Simulation summary

Q: What does r²SCAN give for Y4ThN5 (C2/m)?
A: The bulk modulus is 170 GPa.

As measured, LaAs (Fm-3m) has a formation enthalpy of -73 kcal/mol (NaCl structure).
Task: estimate the r²SCAN+rVV10 result for NaCl-type lanthanum arsenide.
Answer: formation energy per atom -1.8 eV/atom

Task: estimate the r²SCAN+rVV10 result for SrMg2Sb2 (P-3m1).
Answer: bulk modulus 43 GPa

Q: What does r²SCAN give for MnNi7 (P4/mmm)?
A: The bulk modulus is 202 GPa.

Task: estimate the r²SCAN result for Sc6Mg2N (Fm-3m).
Answer: formation energy per atom -0.5 eV/atom

Q: What does r²SCAN give for Mg4In5Ga (P-1)?
A: The calculated band gap is 0.0 eV.

Task: estimate the r²SCAN result for AlTi15N16 (Im-3m).
Answer: formation energy per atom -1.9 eV/atom

Task: estimate the B3LYP result for HgZn16Be15Se32 (I-4).
Answer: calculated Eg (with SOC) 3.24 eV, density 4.82 g/cm3 and E_compound − E_competing phases 26 meV/atom

Task: estimate the r²SCAN result for the (11-1) surface of B-Ta2O5 (C2/c).
Answer: surface energy per unit area 1.1 J m⁻²

Task: estimate the r²SCAN+rVV10 result for PdHfTe2 (Pmna).
Answer: density 8.53 g/cm3, E_compound − E_competing phases 74 meV/atom, cohesive energy 4.80 eV/atom and density of states at the Fermi energy 0.23 per eV per atom

Task: estimate the r²SCAN result for Sc6TcBi2 (P-62m).
Answer: elastic shear modulus 45 GPa and E 111 GPa

Q: What does r²SCAN give for FeTeSe (P213)?
A: The largest atomic magnetic moment is 3.25 Bohr magnetons, the magnetic polarization J is 0.00 T and the energy change from FM to the most stable non-FM ordering is -43 meV per magnetic atom.